r²SCAN predicts that a (1-21)-oriented surface of Li₅Nd₄LuSe₂S₈ (No. 2) has a surface energy per unit area of 0.48 J/m². r²SCAN predicts that a (0001)-oriented surface of ScMgIn (No. 156) has a surface energy per unit area of 0.93 J/m².